Simulation summary

crystal	functional	remark	result
polar orthorhombic ZrO2 (100)/rhombohedral BaNiF6 (10-10)	r2SCAN+rVV10	-	work of separation 0.65 J/m²; shortest distance across 2.10 Å; interface dipole -0.30 eV
tetragonal CuAlS2 (101)/tetragonal CuGaS2 (101), lattice match 2	r2SCAN+rVV10	-	work of separation 1.57 J/m²; shortest distance across 2.26 Å; interface dipole 0.30 eV
cubic PbSe (110)/tetragonal NbO2 (100)	r2SCAN+rVV10	-	work of separation 0.67 J/m²; shortest distance across 2.40 Å; interface dipole -0.11 eV
W(110) on BeO(10−10) (wurtzite structure)	r2SCAN+rVV10	this method failed a lab check: a work of adhesion's change between two substrates	work of separation 1.14 J/m²; work of adhesion (at most twice the metal's surface energy) 1.14 J/m²; contact angle 135 degrees
rhombohedral Bi3Se4 (0001)/cubic FeNi3 (111)	r2SCAN+rVV10	-	work of separation 1.93 J/m²; shortest distance across 2.31 Å; contact potential -0.47 eV
I4/mmm Gd2BiO2(103) on R-3m PdCoO2(01-12)	r2SCAN+rVV10	-	work of separation 1.47 J/m²; shortest distance across 1.92 Å; contact potential -1.10 eV
D03-ordered Fe3Al (110)/orthorhombic LiC (101)	r2SCAN+rVV10	this method failed a lab check: work of separation	work of separation 1.28 J/m²
cubic MgAl2O4 (111)/hexagonal MoSe2 (0001)	r2SCAN+rVV10	-	work of separation 0.76 J/m²; shortest distance across 2.43 Å; interface dipole -0.52 eV